Calculated properties

Task: estimate the r2SCAN+rVV10 result for the reaction B-N + H2S → B-SH + H-N of one molecule with one B-N bond in amorphous sp²-bonded BN (at one 1.42 Å bond picked as typical, with the attacked B bonded to 3 N, and the leaving N to 3 B at angles of 102° and 115° to the bond) (remark: this method missed its lab check on reaction energies; the glass is a bond-switching model; the attacked bond doesn't fully break).
Answer: reaction energy (from the free gas and the empty glass, negative if favourable) 0.74 eV

Q: What does binary-encounter-Bethe (BEB) theory on G0W0 levels//ωB97X-D3(BJ) give for gaseous LaFCl2 (name: dichlorofluorolanthanum) (remark: not checked against measurements)?
A: The total electron-impact ionization cross section at 100 eV is 13.0 Å², the total electron-impact ionization cross section at 200 eV is 10.2 Å², the total electron-impact ionization cross section at 500 eV is 6.01 Å² and the total electron-impact ionization cross section at 1000 eV is 3.64 Å².